[constrained RPA (on r²SCAN's bands without spin)] BiMgCrO5 in P21/c, bands: r2scan: cRPA Hubbard U for the frontier d bands = 3.4 eV, on-site exchange interaction J of the frontier d bands in the constrained random-phase approximation = 0.37 eV, frontier d-band interaction-to-bandwidth ratio U/W (cRPA) = 5.51, interionic electron-transfer cost normalised to the hopping-induced spread of the orbitals = 3.99
[constrained RPA (on r²SCAN's bands without spin)] pyrochlore Lu₂O₇V₂, bands: r2scan: cRPA Hubbard U for the frontier d bands = 3.4 eV, on-site exchange interaction J of the frontier d bands in the constrained random-phase approximation = 0.45 eV, frontier d-band interaction-to-bandwidth ratio U/W (cRPA) = 2.49, interionic electron-transfer cost normalised to the hopping-induced spread of the orbitals = 2.44